[r2SCAN+rVV10] amorphous SiO2 with 4.1 OH/nm², reaction O-[C3H9Si]* + Zr(NMe2)4 → O-Zr(NMe2)3* + [C3H9Si]NMe2 (Zr(NMe2)4 = tetrakis(dimethylamido)zirconium) at a full inhibitor layer of (dimethylamino)trimethylsilane (bound by SiMe3(NMe2) + H* → SiC3H9* + C2H7N; 2.8 per nm²), 1.45 nm² cell (remark: one patch of a glass that a learned potential made; the slab has a lower form): r‡(Si–N) for the reacting atoms = 2.45 Å, r‡(Zr–O) for the reacting atoms = 3.84 Å, r‡(Si–O) for the reacting atoms = 1.76 Å, r‡(Zr–N) for the reacting atoms = 2.20 Å
[r2SCAN+rVV10] Cu2O(100) with a bridging OH density of 5.6 nm⁻², as a model of the native oxide on Cu, reaction O-[C4H12NSi]* + Hf(NMe2)4 → O-Hf(NMe2)3* + [C4H12NSi]NMe2 (Hf(NMe2)4 = tetrakis(dimethylamido)hafnium) at a full inhibitor layer of bis(dimethylamino)dimethylsilane (bound by SiMe2(NMe2)2 + H* → SiC4H12N* + C2H7N; 1.4 per nm²), 1.43 nm² cell (remark: an unconfirmed saddle; other bonds change too): r‡(Si–N) for the reacting atoms = 3.81 Å, r‡(Hf–O) for the reacting atoms = 3.22 Å, r‡(Si–O) for the reacting atoms = 1.63 Å, r‡(Hf–N) for the reacting atoms = 2.04 Å